| compound | case | functional | minimum non-bonding separation of adsorbate C from surface H [angstrom] | largest Zr-C bond length change, adsorbed minus free molecule [angstrom] |
|---|---|---|---|---|
| ZrCp2Me2 adsorbed on α-cristobalite SiO2(101) with 4.9 single silanols per nm² | coverage 0.61 per nm², intact | r2SCAN+rVV10 | 2.40 | 0.013 |